First-principles data

PbLi2GeS4 (I-42m, no. 121) by strained cells' levels (r²SCAN, without spin-orbit coupling) -> electrons' deformation potential 0.7 eV
V2U2O11 (P21/c, no. 14) by strained cells' levels (r²SCAN, without spin-orbit coupling) -> electrons' deformation potential 1.5 eV